clean TiN(100) surface, reaction Mo(CO)6 → Mo(CO)5* + CO* at a full inhibitor layer of methanethiol (bound by MeSH → CH3S* + ½ H2; 6.2 per nm²), 1.78 nm² surface unit cell / r²SCAN+rVV10 (remark: not checked against measurements; from a constrained structure, not a true saddle) / transition-state energy relative to the separated reactants: 2.73 eV / reaction barrier from the adsorbed state: 3.15 eV / increase in TS energy caused by the inhibitor, relative to the uninhibited surface, each at its best site: 3.81 eV
methylated amorphous SiO2 with 2.8 × 10¹⁴ Si-CH3/cm² and 1.4 × 10¹⁴ OH/cm² (SiOCH model), reaction C3H9Si* + HNMe2 → C5H15NSi + H* (HNMe2 = dimethylamine) at a full inhibitor layer of (dimethylamino)trimethylsilane (bound by SiMe3(NMe2) + H* → SiC3H9* + C2H7N; 0.7 per nm²), at a gas pressure of 10 Pa, in a 1.45 nm² simulation cell / transition-state theory on rev-vdW-DF2//r²SCAN+rVV10 (remark: r2SCAN+rVV10 missed its lab check on layers' densities and losses; one patch of a glass that a learned potential made; the slab may have a lower form) / Arrhenius-form activation energy for release of the gaseous product from the surface at 250 °C: 0.63 eV / log10 of the desorption rate constant of the gaseous product in s⁻¹ at 250 °C: 12.1
Ru (0001), bare, reaction Ru(tmm)(CO)3 → C7H5O3Ru* + H* (by C-H scission; Ru(tmm)(CO)3 = tricarbonyl(trimethylenemethane)ruthenium) at a full inhibitor layer of hexafluoroacetylacetone (enol) (bound by Hhfac → C5HO2F6* + ½ H2; 2.5 per nm²), at a gas pressure of 10 Pa, in a 1.57 nm² simulation cell / transition-state theory on r²SCAN+rVV10 (remark: not checked against measurements; the inhibitors move aside, over an unknown barrier; with estimated vibrations) / activation energy for reaction out of the adsorbed state from the Arrhenius equation at 250 °C: 1.35 eV / log10 of the attempt frequency for reaction from the adsorbed state in s⁻¹ at 250 °C: 12.5 / log10 of the rate constant from the adsorbed state in s⁻¹ at 250 °C: -0.5 / log10 kr (reverse reaction, kr in s⁻¹) at 250 °C: 7.3 / log10 of the reaction probability per impingement at T = 250 °C: -14.4
OH-terminated amorphous HfO2 (6.7 OH nm⁻²), tetrakis(dimethylamido)hafnium adsorbed on a full inhibitor layer of phenylphosphonic acid (bound by PhPO3H2 + OH* → PC6H5O3* + H* + H2O; 3.3 per nm²), 1.19 nm² surface unit cell / rev-vdW-DF2//r²SCAN+rVV10 (remark: not checked against measurements; one patch of a glass that a learned potential made) / energy of molecular adsorption, with negative values meaning bound: -0.83 eV
Cu (111), bare, tetrakis(dimethylamido)hafnium adsorbed on a full inhibitor layer of butanoic acid (bound by nPrCOOH → C4H7O2* + ½ H2; 6.1 per nm²), less one molecule per cell,, 1.48 nm² surface unit cell / r²SCAN+rVV10 / smallest adsorbate–inhibitor H–H separation: 2.20 Å / Δz of the precursor's Hf from the undisturbed layer's top heavy atom, positive above it: 3.4 Å / adsorbate net charge from Bader analysis: 0.01 e
W (110), bare, bis(ethylbenzene)molybdenum adsorbed on a full inhibitor layer of butanethiol (bound by BuSH → C4H9S* + ½ H2; 6.1 per nm²), less one molecule per cell,, at a gas pressure of 10 Pa, in a 1.48 nm² simulation cell / transition-state theory on optB88-vdW//r²SCAN+rVV10 (remark: not checked against measurements; a structure isn't fully relaxed; the reference layer relaxed to a lower form; with estimated vibrations) / log10(θ) at adsorption-desorption equilibrium for the intact molecule, 250 °C, reactions ignored: -7.6
OH-terminated amorphous Al2O3 (7.2 OH nm⁻²), MoCl5 adsorbed on a full inhibitor layer of phenylphosphonic acid (bound by PhPO3H2 + OH* → PC6H6O3* + H2O; 3.6 per nm²), less one molecule per cell,, 1.11 nm² surface unit cell / optB88-vdW//r²SCAN+rVV10 (remark: not checked against measurements; one patch of a glass that a learned potential made; the reference layer relaxed to a lower form; the slab has a lower form) / energy of molecular adsorption, with negative values meaning bound: -1.19 eV
a-MoO3 with 4.1 OH/nm² (Mo native oxide model), reaction O-H* + Mo(C6H6)2 → O-Mo(C6H6)(C6H6·H)*, 1.46 nm² surface unit cell / r²SCAN+rVV10 (remark: this method missed its lab check on barriers; a higher saddle may lie on the way; a lower path may exist; a structure isn't fully relaxed; an unconfirmed saddle; one patch of a glass that a learned potential made) / reaction barrier from the adsorbed state: 1.58 eV / transition-state energy relative to the separated reactants: -0.88 eV
Co native oxide surface model: wurtzite CoO(0001), 5.7 OH/nm², all bridging, reaction Ru(tmm)(CO)3 → Ru(tmm)(CO)2* + CO (Ru(tmm)(CO)3 = tricarbonyl(trimethylenemethane)ruthenium) at a full inhibitor layer of (dimethylamino)trimethylsilane (bound by SiMe3(NMe2) + H* → SiC3H9* + C2H7N; 2.8 per nm²), less one molecule per cell,, at a gas pressure of 10 Pa, in a 1.40 nm² simulation cell / transition-state theory on HSE06-D3(BJ)//r²SCAN+rVV10 (remark: not checked against measurements; with estimated vibrations) / log10 of the rate constant from the adsorbed state in s⁻¹ at 250 °C: -5.2